Simulation summary

Mg3BN3 (space group P63/m) (at 3 GPa) was studied in rev-vdW-DF2, where its computed band gap equals 2.24 eV.

BrNZr (space group R-3m) was studied in QSGW, where its computed band gap equals 3.20 eV.